Simulation summary

Q: What does GGA-PBEsol give for an Ir self-adatom on Ir(111) with 25 at.% Mn in the outermost layer (remark: the added element's arrangement is assumed)?
A: The adatom–Ir bond length (shortest) at the most stable site is 2.44 Å, the elevation above the unadsorbed surface's outermost atom at the energetically lowest site is 1.79 Å, the QTAIM (Bader) charge at the minimum-energy site is -0.12 e and the absolute value of the Hirshfeld-projected spin moment on the adatom, most stable site is 0.52 μB.